Computed values

| Compound | Symmetry | Case | Method | Remark | Result |
|---|---|---|---|---|---|
| WMoO4 | Cmmm | - | PBEsol | - | near-Fermi-level density of states (DOS, window half-width ≈ 0.2 eV) 0.289 states/eV per atom |
| V2HfSi | Fm-3m | +2% uniaxial strain along [001] | PBEsol | doubtful | near-Fermi-level density of states (DOS, window half-width ≈ 0.2 eV) 0.962 states/eV per atom; ⟨vF⟩ 1.892 10⁵ m/s; strain energy Es 0.673 meV per atom; uniaxial stress (+ tensile, − compressive) 0.832 GPa |
| YScSb4 | Amm2 | - | PBE | - | near-Fermi-level density of states (DOS, window half-width ≈ 0.2 eV) 0.539 states/eV per atom |
| NbMoSSe₃ | P3m1, No. 156 | - | rSCAN | - | near-Fermi-level density of states (DOS, window half-width ≈ 0.2 eV) 0.465 states/eV per atom |
| Co-Ir-Ag-Cu compound CoIrAgCu | P3m1, No. 156 | - | PBE | - | near-Fermi-level density of states (DOS, window half-width ≈ 0.2 eV) 0.924 states/eV per atom; ⟨vF⟩ 3.376 10⁵ m/s; spin polarization around the Fermi energy -36.77 %; largest local spin magnetic moment μ_spin 1.839 μ_B; direction-averaged Drude plasma frequency 5.818 eV; intraband plasma frequency ωp (E ∥ ab) 6.337 eV |
| NbTi3Si4 | Pmmm | -2.4% biaxial strain in the (001) plane | PBEsol | - | near-Fermi-level density of states (DOS, window half-width ≈ 0.2 eV) 0.515 states/eV per atom; strain energy Es 9.360 meV per atom; mean biaxial stress (tension positive) -4.363 GPa |
| CaS3 | Pmm2 | at 2 GPa | LAK | doubtful | near-Fermi-level density of states (DOS, window half-width ≈ 0.2 eV) 0.146 states/eV per atom |
| copper cobalt aluminum oxide (CuCo₂AlO₄) | C2/m, No. 12 | (001) biaxial strain, ε∥ = +1.5%, ε⊥ = 0 | PBE | - | near-Fermi-level density of states (DOS, window half-width ≈ 0.2 eV) 0.358 states/eV per atom; strain energy Es 6.430 meV per atom; mean biaxial stress (tension positive) 6.252 GPa |